r2SCAN predicts that Ca2IrGe3 (space group Fmmm) has a unscreened plasma energy of free electrons of 3.24 eV, a least unscreened plasma energy over polarisations of 2.00 eV, a lowest plasmon of 14.72 eV, a plasmonic quality −ε1/ε2 at 633 nm of 0.15, a sunlight absorbed by an opaque piece of 52 % and a daylight through a 10 nm film of 41 %.
r2SCAN predicts that AlCoMgLa2 (space group No. 123) has a unscreened plasma energy of free electrons of 3.43 eV, a lowest plasmon of 11.52 eV, a plasmonic quality −ε1/ε2 at 633 nm of 0.42, a sunlight absorbed by an opaque piece of 37 %, a daylight through a 10 nm film of 28 % and a width of hyperbolic range of 0.00 eV.
r2SCAN gives Al3ZnAg3 (space group No. 160) a unscreened plasma energy of free electrons of 6.63 eV, a least unscreened plasma energy over polarisations of 6.44 eV, a lowest plasmon of 12.83 eV, a plasmonic quality −ε1/ε2 at 633 nm of 0.58, a sunlight absorbed by an opaque piece of 28 % and a daylight through a 10 nm film of 13 %.
r2SCAN gives Al2Ir (space group No. 63) a unscreened plasma energy of free electrons of 4.41 eV, a least unscreened plasma energy over polarisations of 2.38 eV, a sunlight absorbed by an opaque piece of 53 %, a daylight through a 10 nm film of 42 % and a mean interband ε2 from 800 to 2500 nm of 14.
r2SCAN+rVV10 gives AuGe2Te2 (space group No. 15) a unscreened plasma energy of free electrons of 3.27 eV, a least unscreened plasma energy over polarisations of 2.78 eV, a lowest plasmon of 15.92 eV, a sunlight absorbed by an opaque piece of 48 %, a daylight through a 10 nm film of 21 % and a width of hyperbolic range of 0.00 eV.
r2SCAN gives CuCo4La (space group No. 187) a unscreened plasma energy of free electrons of 4.05 eV, a least unscreened plasma energy over polarisations of 3.52 eV, a lowest plasmon of 10.81 eV, a plasmonic quality −ε1/ε2 at 633 nm of 0.25, a sunlight absorbed by an opaque piece of 38 % and a daylight through a 10 nm film of 23 %.
r2SCAN predicts that Ho4NiB14 (space group P4/mnc) has a unscreened plasma energy of free electrons of 2.46 eV, a least unscreened plasma energy over polarisations of 2.22 eV, a lowest plasmon of 19.62 eV, a sunlight absorbed by an opaque piece of 50 %, a daylight through a 10 nm film of 39 % and a width of hyperbolic range of 0.00 eV.
r2SCAN+rVV10 gives Y5Sb4As (space group I4/mmm) a unscreened plasma energy of free electrons of 1.94 eV, a lowest plasmon of 15.26 eV, a sunlight absorbed by an opaque piece of 61 %, a daylight through a 10 nm film of 36 %, a width of hyperbolic range of 0.00 eV and a mean interband ε2 from 800 to 2500 nm of 8.1.
r2SCAN gives Co3Fe4 (space group No. 139) a unscreened plasma energy of free electrons of 6.69 eV, a least unscreened plasma energy over polarisations of 6.40 eV, a lowest plasmon of 8.85 eV, a plasmonic quality −ε1/ε2 at 633 nm of 0.12, a sunlight absorbed by an opaque piece of 38 % and a daylight through a 10 nm film of 26 %.
r2SCAN predicts that AgIr2Y5 (space group No. 140) has a unscreened plasma energy of free electrons of 2.22 eV, a least unscreened plasma energy over polarisations of 2.02 eV, a lowest plasmon of 12.24 eV, a plasmonic quality −ε1/ε2 at 633 nm of 0.33, a sunlight absorbed by an opaque piece of 40 % and a daylight through a 10 nm film of 29 %.
r2SCAN gives RaNb5O8 (space group P4/m) a unscreened plasma energy of free electrons of 2.27 eV, a least unscreened plasma energy over polarisations of 2.03 eV, a lowest plasmon of 2.97 eV, an interband onset of 0.63 eV, a width of clear window above plasmon of 0.00 eV and a sunlight absorbed by an opaque piece of 66 %.
r2SCAN predicts that TiRhSi (space group Pnma) has a unscreened plasma energy of free electrons of 2.67 eV, a least unscreened plasma energy over polarisations of 2.25 eV, a lowest plasmon of 20.05 eV, a sunlight absorbed by an opaque piece of 45 %, a daylight through a 10 nm film of 20 % and a width of hyperbolic range of 0.00 eV.